Calculated properties

Formula  Symmetry  System  Functional  Result
rhombohedral CuCo2IO6  R3  -  HSE06  net magnetic moment 0.40 μB/atom
tetragonal Y4AuHg  P4/mmm  -  PBEsol  density 7.946 g/cm³; mean distance to the nearest neighbour 3.112 Å; lattice constant a 3.591 Å; lattice constant c 12.21 Å; mean distance from the Hg site to its 8 nearest neighbours 3.167 Å
trigonal Ga2Sb4N3P3  P3m1  -  PET-MAD-S 1.6 (machine-learned potential)  volume 20.6 Å³/atom
Pb2Sn2SeS3  Cmmm  +1% uniaxial strain along [001]  r2SCAN  computed band gap 0.00 eV